DFT results

| Compound | Space group | Case | Method | Remark | Result |
|---|---|---|---|---|---|
| LiLuTe<sub>2</sub> | R-3m | - | r2SCAN | - | average electron effective mass 0.39 m_0 |
| Ta<sub>4</sub>WC<sub>5</sub> | - | (100) thin film, about 14 Å thick ({211} on the underlying cubic axes), with V for the outermost Ta | mBEEF | doubtful | E<sub>vac</sub> − E<sub>F</sub> 4.5 eV |